Calculated properties

When a single Ca impurity in phosphosilicate glass at 1 P : 8 Si (0 charge state, average over supercells) is calculated with r2SCAN (remark: not checked against measurements; the glass is a bond-switching model; a saddle is unconfirmed; a lower path may be missing), the E_m (10 Å, from lowest-energy site) is 2.60 eV. When an additional palladium atom in the amorphous InGaZnO4 matrix (+2 charge state, average over supercells) is calculated with r2SCAN (remark: not checked against measurements; a learned potential made the glass; a saddle is unconfirmed; a lower path may be missing), the E_m (10 Å, from lowest-energy site) is 2.95 eV. We ran PBEsol on r²SCAN geometries on an extra Sr atom in amorphous Ta2O5 (charge +2, mean over cells) (remark: not checked against measurements; a learned potential made the glass; a lower path may be missing) and found that its E_m (10 Å, from lowest-energy site) is 2.63 eV. When an additional Fe atom in organosilicate glass (SiCOH) with a 25% fraction of CH2 bridging groups (0 charge state, average over supercells) is calculated with HSE06 on r²SCAN geometries (remark: not checked against measurements; the glass is a bond-switching model; charge or spin leaves the guest in some cells; an electronic state is unsure; a lower path may be missing), the E_m (10 Å, from lowest-energy site) is 2.44 eV.